Calculated properties

r2SCAN run on magnesium germanium arsenide (No. 122), substitutional Ga impurity at the Ge site (Ga_Ge), 1-in-8 replacement finished: substitution energy = 0.17 eV
r2SCAN run on rock-salt SnSe (Fm-3m), As substituting for Sn, 1 in 16 (remark: doubtful: the cells may differ in a second way, such as a distortion that only some of them made, so their differences needn't come from the stated change) finished: substitution energy = 1.43 eV
PBEsol run on reidite (zirconium silicate), substitutional As impurity at the O site (As_O), 1-in-16 replacement finished: substitution energy = 8.96 eV
r2SCAN run on ScRh₂Ni (No. 123), substitutional Ag impurity at the Rh site (Ag_Rh), 1-in-16 replacement finished: substitution energy = 0.81 eV
PET-MAD-S 1.6 (machine-learned potential) run on CoNi₃GeSi₃ (No. 146), substitutional Al impurity at the Ge site (Al_Ge), 1-in-4 replacement finished: substitution energy = -1.68 eV
HSE06 run on Sc₄InS₂ (No. 11), substitutional I impurity at the S site (I_S), 1-in-8 replacement finished: substitution energy = 3.79 eV
PBEsol run on T′-La2CuO4 (I4/mmm), Ir substituting for Cu, 1 in 5 finished: substitution energy = 0.95 eV
PBEsol run on NpSi2 (C2/c), Nb substituting for Np, 1 in 8 finished: substitution energy = 0.69 eV
HSE06 run on NbRh (No. 123), substitutional Pt impurity at the Rh site (Pt_Rh), 1-in-16 replacement finished: substitution energy = -0.61 eV
PBEsol run on Sr₂SnSe₄ (No. 40), substitutional Cl impurity at the Se site (Cl_Se) (4-fold site), 1-in-16 replacement finished: substitution energy = -0.59 eV
MACE-MPA-0 (machine-learned potential) run on NiAs-type aluminum arsenide, substitutional vanadium impurity at the Al site, 1-in-36 replacement finished: substitution energy = -0.09 eV
r2SCAN run on Ta2Ti6Si5Ge3 (Pm), Zr substituting for Ta (next to 3 Ge, 5 Si, 2 Ta and 2 Ti), 1 in 4 finished: substitution energy = -0.71 eV
WC run on B3 zinc oxide, substitutional Ge impurity at the Zn site (Ge_Zn), 1-in-16 replacement (remark: doubtful: it includes the strain energy of another functional's geometry) finished: substitution energy = 1.74 eV
BEEF-vdW run on rhombohedral B₁₃C₂, substitutional N impurity at the B site (N_B) (next to 5 B and 1 C), 1-in-52 replacement (remark: doubtful: it includes the strain energy of another functional's geometry) finished: substitution energy = 0.48 eV
r2SCAN run on body-centered cubic gold, substitutional Rh impurity (Rh_Au), 1-in-32 replacement finished: substitution energy = 0.58 eV
MACE-MPA-0 (machine-learned potential) run on Mn₂CoAl (No. 216), substitutional Au impurity at the Co site (Au_Co), 1-in-8 replacement finished: substitution energy = 0.95 eV
SevenNet-l3i5 (machine-learned potential) run on rhombohedral antimony telluride, substitutional Ni impurity at the Sb site (Ni_Sb), 1-in-14 replacement (remark: doubtful: it includes the strain energy of another functional's geometry) finished: substitution energy = 0.50 eV
PBEsol run on Sc₂TiRh₅B₂ (No. 127), substitutional C impurity at the B site (C_B), 1-in-8 replacement finished: substitution energy = 2.12 eV
PBEsol run on CrCo₅As (No. 123), substitutional Ni impurity at the Co site (Ni_Co) (12-fold site), 1-in-20 replacement finished: substitution energy = -0.02 eV
r2SCAN run on Pb7SnSe3Te5 (P1), Na substituting for Pb (site 2 of 7), 1 in 14 finished: substitution energy = -0.78 eV
r2SCAN run on Hf₃Ru₄Al (No. 166), substitutional W impurity at the Hf site (W_Hf) (14-fold site), 1-in-12 replacement finished: substitution energy = 1.25 eV
r2SCAN run on SrCaAuN (P21/m), Mg substituting for Ca, 1 in 8 finished: substitution energy = 0.55 eV
MACE-MPA-0 (machine-learned potential) run on YIr₄B₄ (No. 86), substitutional O impurity at the B site (O_B), 1-in-16 replacement finished: substitution energy = -0.43 eV
r2SCAN+rVV10 run on LiZrRhSn (F-43m), Ni substituting for Rh, 1 in 8 finished: substitution energy = 1.87 eV
HSE06 run on Zr₃W₃Al₂C₄ (No. 164), substitutional Mn impurity at the W site (Mn_W) (6-fold site), 1-in-12 replacement (remark: doubtful) finished: substitution energy = 1.22 eV
r2SCAN+SOC run on AgAl (No. 42), substitutional Pb impurity at the Ag site (Pb_Ag) (site 2 of 4), 1-in-12 replacement finished: substitution energy = 1.30 eV
PET-OMat-S (machine-learned potential) run on Cu₄MnTe₄ (No. 121), substitutional Re impurity at the Mn site (Re_Mn), 1-in-4 replacement finished: substitution energy = 2.15 eV
r2SCAN+rVV10 run on ZrCo₄Au (No. 216), substitutional Al impurity at the Co site (Al_Co), 1-in-16 replacement finished: substitution energy = -0.82 eV
PBEsol run on Ba2YPd3Sb4 (C222), Ag substituting for Pd (4-fold site), 1 in 9 finished: substitution energy = 0.31 eV
r2SCAN+rVV10 run on L12 FePd₃, substitutional Be impurity at the Pd site (Be_Pd), 1-in-24 replacement (remark: doubtful: it includes the strain energy of another functional's geometry) finished: substitution energy = -0.16 eV
r2SCAN run on Al5PAsSb3 (R3m), Zn substituting for Al (next to 3 P and 1 Sb), 1 in 20 finished: substitution energy = 0.69 eV
PBEsol run on Fr₂PtCl₆ (No. 225), substitutional Se impurity at the Cl site (Se_Cl), 1-in-24 replacement finished: substitution energy = 2.25 eV